Computed values

Experiment gives unstrained GeSb4Te7 (hexagonal, P-3m1) a = 4.21, c = 23.65 Å. Experiment gives unstrained GeSb4Te7 (trigonal, P-3m1) a density of 6.503 g/cm³ (calculated from lattice parameters). Within r2SCAN+rVV10, trigonal GeSb<sub>4</sub>Te<sub>7</sub> (+0.75% uniaxial deformation along [11-20]) is found to have an a of 4.272 Å, a c-axis lattice parameter of 23.99 Å, a calculated density of 6.332 g/cm³, a mean nearest-neighbor separation of 3.005 Å, a shortest Sb–neighbor distance in the first coordination shell of 2.992 Å and a largest Sb–ligand distance in the first coordination shell of 3.178 Å.

Experiment gives KNbS2 (P63/mmc) a = 3.345, c = 16.22 Å. KNbS<sub>2</sub> [P6<sub>3</sub>/mmc] was studied in DFT-r2SCAN, where its a equals 3.461 Å, its c-axis lattice parameter equals 15.54 Å, its calculated density equals 4.039 g/cm³ and its mean nearest-neighbor separation equals 2.661 Å.

Experiment gives ZnS (phase not stated) a density of 4.1 g/cm³ (Ag-activated, small amount). ZnS [P42/mnm] was studied in DFT-r2SCAN, where its a equals 6.550 Å, its c-axis lattice parameter equals 3.835 Å, its calculated density equals 3.934 g/cm³, its mean nearest-neighbor separation equals 2.306 Å and its mean Zn–neighbor distance (4 nearest neighbors) equals 2.338 Å.

Within DFT-r2SCAN, N<sub>2</sub>Sc<sub>3</sub> [P-3m1] (biaxial ε<sub>∥</sub> = +1.5%, (0001) plane) is found to have an a of 3.259 Å, a c-axis lattice parameter of 7.878 Å, a calculated density of 3.732 g/cm³, a mean nearest-neighbor separation of 2.215 Å, a shortest Sc–neighbor distance in the first coordination shell of 2.191 Å and a largest Sc–ligand distance in the first coordination shell of 2.309 Å.

Al<sub>2</sub>B<sub>3</sub>N<sub>5</sub> [R3m] (biaxial ε<sub>∥</sub> = -0.75%, (0001) plane) was studied in DFT-r2SCAN, where its a equals 2.767 Å, its c-axis lattice parameter equals 34.28 Å, its calculated density equals 3.429 g/cm³, its mean nearest-neighbor separation equals 1.617 Å, its shortest B–neighbor distance in the first coordination shell equals 1.520 Å and its largest B–ligand distance in the first coordination shell equals 1.685 Å.

Cu2CdTiS4 [I-42m] was studied in DFT-r2SCAN, where its a equals 5.504 Å, its c-axis lattice parameter equals 10.60 Å, its calculated density equals 4.297 g/cm³, its mean nearest-neighbor separation equals 2.325 Å, its shortest Ti–neighbor distance in the first coordination shell equals 2.291 Å and its largest Ti–ligand distance in the first coordination shell equals 2.291 Å.

Experiment gives O5V2 (rhombic, Pmmn) a density of 3.357 g/cm³ (291 K). O<sub>5</sub>V<sub>2</sub> [P-1] was studied in DFT-r2SCAN, where its a equals 4.330 Å, its cell length b equals 6.520 Å, its c-axis lattice parameter equals 6.667 Å, its calculated density equals 3.319 g/cm³, its mean nearest-neighbor separation equals 1.664 Å and its shortest O–neighbor distance in the first coordination shell equals 1.575 Å.

Within DFT-r2SCAN, ScZnAlO4 [R3m] (+2.4% uniaxial strain along [0001]) is found to have an a of 3.199 Å, a c-axis lattice parameter of 25.92 Å, a calculated density of 4.365 g/cm³, a mean nearest-neighbor separation of 1.942 Å, a shortest O–neighbor distance in the first coordination shell of 1.847 Å and a largest O–ligand distance in the first coordination shell of 2.138 Å.

Experimentally, unstrained Y2O3 (bcc, Ia-3) has a density of 5.03 g/cm³. A-type Y2O3 [P-3m1] (+2.25% uniaxial strain along [1-100]) was studied in DFT-r2SCAN, where its a equals 3.704 Å, its c-axis lattice parameter equals 5.836 Å, its calculated density equals 5.516 g/cm³, its mean nearest-neighbor separation equals 2.266 Å, its shortest Y–neighbor distance in the first coordination shell equals 2.203 Å and its largest Y–ligand distance in the first coordination shell equals 2.672 Å.

AgAuPd<sub>2</sub>Sc<sub>2</sub> [Amm2] was studied in DFT-r2SCAN, where its a equals 4.880 Å, its cell length b equals 4.880 Å, its c-axis lattice parameter equals 8.863 Å, its calculated density equals 9.559 g/cm³ and its mean nearest-neighbor separation equals 2.798 Å.

Within DFT-r2SCAN, AlCu<sub>2</sub>Ni [P4/mmm] is found to have an a of 3.539 Å, a c-axis lattice parameter of 3.711 Å, a calculated density of 7.600 g/cm³ and a mean nearest-neighbor separation of 2.503 Å.

CsSScSe [R3m] was studied in DFT-r2SCAN, where its a equals 3.956 Å, its c-axis lattice parameter equals 24.53 Å, its calculated density equals 4.328 g/cm³ and its mean nearest-neighbor separation equals 2.872 Å.

CuLiMgS<sub>4</sub>Sn [I-4] (biaxial ε<sub>∥</sub> = +2%, (001) plane) was studied in DFT-HSE06, where its a equals 5.677 Å, its c-axis lattice parameter equals 10.79 Å, its calculated density equals 3.265 g/cm³, its mean nearest-neighbor separation equals 2.384 Å, its shortest Cu–neighbor distance in the first coordination shell equals 2.349 Å and its largest Cu–ligand distance in the first coordination shell equals 2.349 Å.

Ag<sub>5</sub>Sn [C2] was studied in DFT-PBEsol, where its a equals 8.792 Å, its cell length b equals 5.049 Å, its c-axis lattice parameter equals 5.612 Å, its calculated density equals 10.36 g/cm³, its mean nearest-neighbor separation equals 2.896 Å and its angle β between the conventional lattice vectors a and c equals 122.1 degrees.

In3GaP3As [Cm] (+2.4% biaxial strain in the (001) plane) was studied in DFT-HSE06, where its a equals 14.02 Å, its cell length b equals 4.227 Å, its c-axis lattice parameter equals 7.056 Å, its calculated density equals 4.712 g/cm³, its mean nearest-neighbor separation equals 2.506 Å and its shortest In–neighbor distance in the first coordination shell equals 2.552 Å.

GaNb<sub>6</sub>Ti [Amm2] was studied in DFT-r2SCAN, where its a equals 3.386 Å, its cell length b equals 9.086 Å, its c-axis lattice parameter equals 9.125 Å, its calculated density equals 7.986 g/cm³ and its mean nearest-neighbor separation equals 2.820 Å.